Calculated properties

Formula, System, Method, Remark, Intensity-weighted ⟨ν̃_harm⟩ [cm⁻¹]
OH-terminated α-cristobalite SiO2(101) with 4.9 single Si-OH groups per nm², "band of the bend of OH bonded to Si (mixed with the Si-O stretch of OH bonded to Si; 3 modes per cell) at the reacting site after the step O-H* + MoCl5 → O-MoCl4* + HCl, computational cell 1.6 nm² in area", r²SCAN+rVV10, such values missed their lab check in r2SCAN+rVV10; the product may have lower forms, 876